First-principles data

r2SCAN+U shifted to the HSE06 gap gives La<sub>2</sub>MnRhO<sub>6</sub> (No. 12) a calculated absorption onset energy minus bandgap of 0.37 eV, a direct absorption edge (α = 10 μm⁻¹) of 2.31 eV, an α at 589 nm (direct transitions only) of 5.1 per μm and a limiting efficiency of a 0.5-micrometre-thick solar cell based on the direct absorption spectrum of 18.0 %.